{"compound": "tetragonal IrO₂", "space_group": "P4₂/mnm, tetragonal", "system": "rhodium diffusion via vacancies, substitutional on the Ir site, paired with an Ir vacancy, chemical potentials limited by the elemental phases or spontaneous vacancy formation, competing compounds neglected", "method": "r2SCAN", "remark": "this method missed its lab check; diffusion in real samples may be far faster", "diffusion activation energy at the equilibrium vacancy concentration under Ir-rich conditions [eV]": 8.46, "diffusion activation energy at the equilibrium vacancy concentration under O-rich conditions [eV]": 5.61}